Calculated properties

wurtzite BeO (space group P6₃mc), +2% uniaxial deformation along [1-100]
functional: evGW0@r²SCAN
computed direct gap E_g,dir: 11.02 eV
measured: unstrained BeO (P63mc): band gap 10.6 eV

Pb₄SSe₂Te (space group P4/mmm), biaxial ε_∥ = -0.5%, (001) plane
functional: PET-MAD-S 1.6 (machine-learned potential)
elastic strain energy: 0.574 meV atom⁻¹
average in-plane stress (tensile positive): -0.615 GPa

MgZn₂WO₆ (space group R3)
functional: LDA
harmonic average of the effective mass of holes over crystal directions: 1.905 m0

AlTaO₄ (space group F-43m), lattice fixed to that of AlVO₄
functional: PBEsol
remark: without LO-TO splitting
highest-frequency Γ mode without LO–TO splitting: 1233 cm⁻¹

SnSi₅ (space group P3m1)
functional: GFN1-xTB (tight binding)
lowest zone-centre optic mode frequency (negative when imaginary): 51.84 cm⁻¹

KNa₄CuO₂Se (space group P4/mmm), +3% uniaxial deformation along [001]
functional: r2SCAN
atomic volume: 21 Å3/atom

Fe8Co2SnSi (space group I4/mmm)
functional: HSE06
atomic volume: 13 Å3/atom

BaCaZn₂Al₂ (space group P-3m1)
functional: HSE06
lowest zone-centre optic mode frequency (negative when imaginary): 63.43 cm⁻¹

Mg₂CdZn₂Te₅ (space group Imm2)
functional: r2SCAN
atomic volume: 32 Å3/atom

hexagonal Pd₂Ge, sheared by +5.4% between the [0001] and [11-20] axes
functional: LDA
electronic DOS in a window of about ±0.2 eV centered on the Fermi energy: 0.253 states/eV per atom

ZnSiN₂ (space group I-42d)
functional: GW (G0W0@r²SCAN)
computed band gap: 4.8 eV

Mg₃ZnO₄ (space group P4/mmm), -1.5% uniaxial deformation along [100]
functional: HSE06
computed direct gap E_g,dir: 5.370 eV

MgZnPb2As4 (space group I-4), +2.4% uniaxial strain along [100]
functional: r2SCAN
lowest zone-centre optic mode frequency (negative when imaginary): 48.99 cm⁻¹

MgIn₂Cl₄ (space group C2/m)
functional: LDA
remark: without LO-TO splitting
highest-frequency Γ mode without LO–TO splitting: 321 cm⁻¹

MoPt₂Co (space group P4/mmm)
functional: r2SCAN
remark: doubtful: differences from other cells or methods may come from unequal k-meshes, smearings or other settings; without LO-TO splitting
highest-frequency Γ mode without LO–TO splitting: 250 cm⁻¹

PbSi₂Ge₃ (space group P3m1)
functional: r2SCAN
remark: without LO-TO splitting
highest-frequency Γ mode without LO–TO splitting: 385 cm⁻¹